DFT results

At the r2SCAN + T-matrix and Boltzmann transport level, Sb at a substitutional site in cubic diamond (C) (+1 charge state, 1 × 10²⁰ defects per cm³, excluding phonon scattering by free carriers) (remark: this method missed its lab check on dopants that give free carriers) shows a mean phonon-defect scattering rate at 4 THz (force-constant perturbation only) of 0.19 ns⁻¹, a mean phonon-defect scattering rate at 6 THz (force-constant perturbation only) of 1.0 ns⁻¹, a mean phonon-defect scattering rate at 8 THz (force-constant perturbation only) of 3.7 ns⁻¹, a mean phonon-defect scattering rate at 12 THz (force-constant perturbation only) of 30 ns⁻¹, a mean phonon-defect scattering rate at 16 THz (force-constant perturbation only) of 160 ns⁻¹ and a mean phonon-defect scattering rate at 24 THz (force-constant perturbation only) of 97 ns⁻¹. According to HSE06 (partly with r2SCAN force constants) + T-matrix and Boltzmann transport, Al incorporated on the B sublattice in zinc-blende BP [F-43m, #216] (uncharged defects, concentration 1×10^20 cm^-3) (remark: the same calculation in r2SCAN missed its lab check) has a mean phonon-defect scattering rate at 1.5 THz (force-constant perturbation only) of 0.040 ns⁻¹, a mean phonon-defect scattering rate at 2 THz (force-constant perturbation only) of 0.13 ns⁻¹, a mean phonon-defect scattering rate at 3 THz (force-constant perturbation only) of 0.72 ns⁻¹, a mean phonon-defect scattering rate at 4 THz (force-constant perturbation only) of 2.7 ns⁻¹, a mean phonon-defect scattering rate at 6 THz (force-constant perturbation only) of 42 ns⁻¹ and a mean phonon-defect scattering rate at 8 THz (force-constant perturbation only) of 140 ns⁻¹. According to HSE06 (partly with r2SCAN force constants) + T-matrix and Boltzmann transport, Y on Al's site in α-Al2O3 [R-3c] (neutral, 1e20 defects/cm³) (remark: the same calculation in r2SCAN missed its lab check) has a mean phonon-defect scattering rate at 2 THz (force-constant perturbation only) of 0.64 ns⁻¹, a mean phonon-defect scattering rate at 3 THz (force-constant perturbation only) of 3.8 ns⁻¹, a mean phonon-defect scattering rate at 4 THz (force-constant perturbation only) of 17 ns⁻¹, a mean phonon-defect scattering rate at 6 THz (force-constant perturbation only) of 150 ns⁻¹, a mean phonon-defect scattering rate at 8 THz (force-constant perturbation only) of 130 ns⁻¹ and a mean phonon-defect scattering rate at 12 THz (force-constant perturbation only) of 150 ns⁻¹. At the PBEsol (partly with r2SCAN force constants) + T-matrix and Boltzmann transport level, Pb incorporated on the Al sublattice in Al1 N1 (+1 charge state, 1 × 10²⁰ defects per cm³, excluding phonon scattering by free carriers) (remark: the same calculation in r2SCAN missed its lab check on dopants that give free carriers; the defect's scattering is probably a little low; from a small supercell, whose images affect the defect strongly) shows a mean phonon-defect scattering rate at 2 THz (force-constant perturbation only) of 0.16 ns⁻¹, a mean phonon-defect scattering rate at 3 THz (force-constant perturbation only) of 1.1 ns⁻¹, a mean phonon-defect scattering rate at 4 THz (force-constant perturbation only) of 4.5 ns⁻¹, a mean phonon-defect scattering rate at 6 THz (force-constant perturbation only) of 80 ns⁻¹, a mean phonon-defect scattering rate at 8 THz (force-constant perturbation only) of 66 ns⁻¹ and a mean phonon-defect scattering rate at 12 THz (force-constant perturbation only) of 24 ns⁻¹.